Simulation summary

formula	space group	case	method	remark	result
reaction Ni(acac)2* → Ni(CH3C(O)CHC(CH2)O)(acac)* + H* on Ni/Si-terminated NiSi(111) precovered with 3.9 CH3 per nm²	-	1.54 nm² cell, acac: acetylacetonate	harmonic transition-state theory on RPBE//rev-vdW-DF2	any barrier to entering the layer is left out; may be too fast, as any rise to the separated fragments isn't counted	log10 of the reactive sticking coefficient at 300 °C, neglecting site blocking by the layer -30.4
α-quartz SiO2	P3221	S replacing O neighboring Sn replacing Si, in its lowest form at each charge	DFT (r2SCAN)	the supercell may bias an open shell's anisotropy; not checked against measurements	algebraically smallest eigenvalue of P_ij, the elastic dipole tensor, in the +1 charge state with E_F at the valence-band edge (positive if the crystal expands) 0.2 eV; elastic dipole tensor, middle principal component, q = +1, E_F at VBM, positive if the defect expands the lattice 5.2 eV; largest principal value of the elastic dipole tensor in charge state +1 with the Fermi level at the VBM (positive for lattice expansion) 11.0 eV
interstitial B near the a-SiO2/a-InGaZnO4 interface	-	0.6 Å into the amorphous SiO2 from interface 2, bonded to 3 O at charge +3, bonded to 3 O at charge +1, Fermi level at the VBM of amorphous InGaZnO4, against α-rhombohedral B	hybrid DFT (HSE06)	one site in one model; includes a wider rearrangement of the stack; the defect moves or rebonds away from this site; not converged with the cell's size; an unsure charge correction; not checked against measurements	E_form(q = +3) -9.46 eV
reaction Cu(hfac)(vtms)* + O* → Cu(vtms)* + CF3C(O)2CHC(CF3)O* on Cu(111)	-	hfac: hexafluoroacetylacetonate, vtms: vinyltrimethylsilane, SiC5H12	harmonic transition-state theory on r2SCAN+rVV10//rev-vdW-DF2	the same calculation in rev-vdW-DF2 missed its lab check on barriers; only an estimate, as no saddle converged	log10(k_f/s⁻¹) at 200 °C, per site at unit coverages 5.5; log10(k_f/s⁻¹) at 300 °C, per site at unit coverages 6.6; log10(k_f/s⁻¹) at 400 °C, per site at unit coverages 7.4; base-10 logarithm of the per-site reverse rate constant in s⁻¹ at 300 °C and unit coverages 6.9
amorphous In-Zn oxide (In:Zn = 5:1)	-	O atom (bonded to 4 In at 2.22 to 2.62 Å), defect-free, quenched sample 7	DFT (r2SCAN)	such values missed their lab check; a learned potential made the glass; the sign means little, as η is near 1	oxygen-17 quadrupolar coupling C_Q -1.65 MHz; EFG asymmetry parameter η 0.99
cyclo[CH(SiCl2)CHCHCHCH]* → cyclo[CH(SiCl)CHCHCHCH]* + Cl* on the Si-terminated (110) surface of Mo5Si3	-	-	RPBE//rev-vdW-DF2	the barrier may be too low, as DFT didn't follow the whole path	barrier height from the adsorbed reactant to the transition state 0.35 eV
diamond cubic Si	-	Ru at an interstitial site, net spin 1 μB at charge +1 and 2 μB at charge 0	DD-r2SCAN	-	configuration-coordinate difference ΔQ between the q = +1 and q = 0 equilibrium geometries 0.64 amu^½ Å; largest atom displacement on changing charge state, +1/0 0.03 Å
bilayer of a-HfO2 on top of a-InGaZnO4	-	O atom (bonded to 3 Hf at 2.10 to 2.19 Å; 2.4 Å from the defect's centre; 2.0 Å into the amorphous HfO2 from the interface) at an O vacancy (charge +2; 3.3 Å into the amorphous HfO2 from the interface) in a stack	PBEsol ΔSCF on HSE06 geometries	atoms' shifts narrowly missed their lab check; one small model of the interface	O 1s binding energy shift with respect to the same atom without the defect 0.50 eV; contribution of initial-state effects to the oxygen 1s XPS shift compared with the same atom without the defect 0.53 eV; final-state relaxation contribution to the O 1s BE shift vs. the same atom with no defect -0.03 eV
zinc blende GaAs	-	antisite As on the Ga sublattice neighboring Be replacing Ga, in its lowest form at each charge	hybrid DFT (HSE06)	-	algebraically smallest eigenvalue of P_ij, the elastic dipole tensor, in the +1 charge state with E_F at the valence-band edge (positive if the crystal expands) -4.2 eV; elastic dipole tensor, middle principal component, q = +1, E_F at VBM, positive if the defect expands the lattice -4.1 eV; largest principal value of the elastic dipole tensor in charge state +1 with the Fermi level at the VBM (positive for lattice expansion) -3.7 eV
the reaction Ru(dmbd)(CO)3* → Ru(CH3C(CH)C(CH2)CH3)(CO)3* + H* on Ru(10-15) precovered with 5.9 O per nm²	-	1.69 nm² cell, dmbd: 2,3-dimethylbutadiene	RPBE//rev-vdW-DF2	the search may have missed a lower arrangement of the layer	barrier height from the adsorbed reactant to the transition state 1.45 eV; transition-state level on the energy profile, with the gas-phase reactant as zero 1.21 eV
gas-phase ligand-exchange reaction Hf(N(CH3)2)4 + BCl3 → Hf(N(CH3)2)3Cl + BCl2N(CH3)2	-	-	ωB97M-V//ωB97X-D3(BJ)	not checked against measurements	Δ_rH(298 K) -183.9 kJ/mol; Gibbs free energy of reaction at 100 °C and 1 bar -183.1 kJ/mol; Gibbs free energy of reaction at 200 °C and 1 bar -183.4 kJ/mol; Gibbs free energy of reaction at 300 °C and 1 bar -183.8 kJ/mol; Gibbs free energy of reaction at 400 °C and 1 bar -184.2 kJ/mol
OH/NH-terminated β-Si3N4(0001) (6.0 OH/nm², 6.0 NH/nm²)	-	etch step (*N)2(*NH)Si(OH) + H2O(g) + H2O(g) → (*N)2Si(OH)2···*NH2 + H2O(g) (H2O adding across the Si-N back bond (to *NH), with a second H2O as the proton's relay), 1.50 nm² cell	transition-state theory on RPBE//r2SCAN+rVV10	r2SCAN+rVV10 missed its lab check on barriers; a higher saddle may lie on the way; the surface is metastable, as it has a lower form	log10 of the rate constant in s⁻¹ for reaction from the adsorbed state at 25 °C -39.7; log10 of the rate constant in s⁻¹ for reaction from the adsorbed state at 250 °C -17.7; log10 of the rate constant in s⁻¹ for reaction from the adsorbed state at 600 °C -6.1
SnS-type monolayer Ge2STe with Ge and S in the upper half and Ge and Te in the lower half	-	in a form with no polar shift, on its own relaxed lattice	DFT-PBEsol	not checked against measurements; the gap closes away from the polar form, so it's sensitive to the k-mesh	total energy minus that of the polar form 96.92 meV per 4-atom cell
Ga3AlP4	P-43m	Sr on Al's site, an ordered alloy	r2SCAN with HSE06 band edges	a charge may not be stable; this method missed its lab check	highest stable charge q 1 e
Al7BN8	Cm	interstitial Pt, an ordered alloy	hybrid DFT (HSE06)	a lower state may be missing; spin-orbit coupling matters here, and is left out; less sure for a partly filled d or f shell; the host's gap may be too narrow; this method missed its lab check	transition level (-2/0) above E_v 4.58 eV; transition level (-2/0) below E_c 0.47 eV
the reaction (CH3)2NNH2* → N(CH3)2* + NH2* on Ir(111) precovered with 1.9 (EtCp) per nm²	-	1.61 nm² cell	harmonic transition-state theory on r2SCAN+rVV10//rev-vdW-DF2	the same calculation in rev-vdW-DF2 missed its lab check on clean surfaces' barriers; may be too fast, as any rise to the separated fragments isn't counted	log10 of the forward rate coefficient in s⁻¹ at 200 °C 10.5; log10 of the forward rate coefficient in s⁻¹ at 300 °C 10.8; log10 of the forward rate coefficient in s⁻¹ at 400 °C 11.0
SiCl4 adsorbed on Si-terminated IrSi(011) (axes b < a < c) precovered with 2.5 CH2CHCH2 per nm²	-	1.57 nm² cell	rev-vdW-DF2	this method missed its lab check on clean surfaces	surface binding energy of the adsorbate, E_b (negative if bound) -0.39 eV; change in adsorbate binding energy from the clean surface (positive = weakened, negative = strengthened) 0.04 eV
hydroxylated TiO2 (anatase) (001), 4.7 terminal OH/nm^2	-	reaction O-Ti(OiPr)3* → O-Ti(OH)(OiPr)2* + MeCH=CH2 (alkene elimination; following O-H* + Ti(OiPr)4 → O-Ti(OiPr)3* + iPrOH; the grafted Ti is bonded to one O and one OH of the surface), 1.28 nm² cell	r2SCAN+rVV10	-	zero-point correction to the activation barrier from an intermediate -0.20 eV; zero-point energy correction to the reaction energy to the separated products -0.15 eV
antipolar Pbca phase of HfO2 with 6.25% Ti substitution on the cation sublattice	-	clamped to the polar phase's (111) plane at -2% biaxial strain, in its own lowest orientation, one quasi-random Hf30Ti2O64 cell	HSE06 on r2SCAN+rVV10 geometries	not checked against measurements	HOMO energy relative to the polar Pca2_1 film, anion-aligned -0.13 eV; E_CBM − E_CBM(polar Pca21 film), aligned at the anions -0.06 eV
O adatom overlayer on Rh(100)	-	1.16 nm² cell	RPBE//rev-vdW-DF2	the surface itself rearranges; may be far too high, as forms that rebuild the surface were set aside	E_form per adsorbate (mean, 13.8 nm⁻², O2(g) reference) -1.03 eV; E_form per adsorbate (mean, 16.3 nm⁻², O2(g) reference) -0.86 eV; E_form per adsorbate (mean, 17.2 nm⁻², O2(g) reference) -0.74 eV
an extra Ag atom in borosilicate glass with four B to 15 Si	-	charge +1, mean over cells	RPA on r2SCAN's orbitals	not checked against measurements; the glass is a bond-switching model; from 1 of 2 cells	correction to the r2SCAN barrier for migrating 10 Å from the lowest-energy site -0.04 eV
β-Ga2O3	C2/m	Si replacing Ga neighboring Zn replacing Ga, charge +1, spin 1/2, on the Ga site with 4 O at a mean 1.84 Å and the Ga site with 4 O at a mean 1.84 Å, about C1 symmetry, nucleus: Ga with 6 O at 1.93 to 2.07 Å, 2.03 Å from the atom with the most spin	PBEsol on HSE06 geometries	-	nuclear quadrupole coupling constant (NQCC) of gallium-69 11.1 MHz; integrated spin magnetization in the atom's Voronoi volume -0.004 electrons
ZnEt2 adsorbed on GaN(0001), with H on three in four of the top Ga atoms	-	coverage 0.95 per nm², intact	r2SCAN+rVV10	partly dissociated, with a bond stretched by over 18%; the slab has an unscreened polarization field; at best metastable, as a reacted form is lower in r2SCAN+rVV10; a bond of the surface opens	net Bader charge of the adsorbate 0.14 e; vacuum energy level shift on adsorption -1.16 eV
single Fe adatom supported on a MoSe2 monolayer sheet	-	unreacted with the surface	HSE06+D3(BJ)//r2SCAN+rVV10	the same calculation in r2SCAN+rVV10 missed its lab check	adatom adsorption energy vs. free atom, sign chosen so that positive means bound 0.88 eV
amorphous Ga-Zn oxide (Ga:Zn = 1:2)	-	O atom (bonded to 1 Ga and 3 Zn; 3.19 Å from the defect) at an O vacancy (charge 0; the missing O was bonded to 2 Ga and 1 Zn; nearest metals Zn at 1.5 Å, Ga at 1.9 Å, Ga at 2.4 Å, Ga at 2.9 Å and Zn at 3.2 Å)	LAK on r2SCAN geometries	such values missed their lab check; a learned potential made the glass; includes a lasting rearrangement of the glass	oxygen-17 quadrupolar coupling C_Q -2.07 MHz
amorphous multicomponent oxide with In, Ga and Zn cations in a mole ratio of 2:1:1	-	O atom (neighbours Ga at 1.81 Å (which has 4 O), In at 2.11 Å (5 O), In at 2.13 Å (5 O)), defect-free, quenched sample 5, 1 eV broadening, energy scale calibrated to ZnO's measured peak	LAK with a full core hole on r2SCAN geometries	such values missed their lab check; a learned potential made the glass	O K-edge XANES onset energy at σ = 0.25 Mb 531.76 eV; absorption-weighted mean photon energy ⟨E⟩ at the O K edge from 528 to 548 eV 538.67 eV; position of the 1st of 3 absorption peaks at the O K edge 533.0 eV; hν at the 2nd of 3 O K-edge absorption maxima 538.0 eV; O K-edge absorption peak energy (3rd of 3 peaks) 543.4 eV
diffusion of the interstitial B in bulk C11b WSi2	-	-	DFT-PBEsol	not checked against measurements	E_mig 1.54 eV
Mo(CO)6* on CO-precovered Mo(321), 6.6 CO nm⁻²	-	1.67 nm² cell	rev-vdW-DF2	an adsorbed state may be short-lived	net Bader charge of the adsorbate -3.63 e; adsorption-induced work function change 0.21 eV; harmonic ν_max of the adsorbate 2041 cm⁻¹
Mn in place of Si at the Σ = 5 (210) symmetric tilt grain boundary (tilt axis [001]) in fluorite NiSi2	-	substituting for Si 2.3 Å from the boundary plane, one solute atom per 1.30 nm²	DFT (r2SCAN)	not checked against measurements	bulk-to-segregation-site energy difference for the solute, substitutional in bulk NiSi2 as reference (negative = exothermic segregation) -0.01 eV
c-BN	-	Si at an interstitial site, charge +2	DFT (r2SCAN)	-	shortest Si–N interatomic distance 1.68 Å; Si–N stretching force constant for the nearest N atom 24.3 eV/Å²; interatomic distance r(Si–N) to the 2nd through 3rd closest N atoms 1.69 Å; bond-stretching force constant between silicon and each of its 2nd to 3rd closest nitrogen atoms 22.7 eV/Å²; 4th shortest Si–N interatomic distance 1.73 Å; k_stretch(Si–N) for the 4th nearest N 18.1 eV/Å²
clean m-HfO2(-111)	-	surface Hf atom (bonded to 6 O, and to O of the adsorbate; 1.4 Å below the adsorbate-free surface's top heavy atom; one of 3 alike) beside intact adsorbed dicobalt hexacarbonyl tert-butylacetylene, coverage 0.76 per nm²	r2SCAN on r2SCAN+rVV10 geometries	at best metastable, as a reacted form is lower	atoms-in-molecules (AIM) charge on Hf in the ground state 2.65 e
Ni(PF3)2* → Ni(PF3)* + PF3* on Al-terminated Ni2Al3(10-11)	-	-	optB88-vdW//rev-vdW-DF2	the same calculation in rev-vdW-DF2 missed its lab check	barrier height from the adsorbed reactant to the transition state 1.08 eV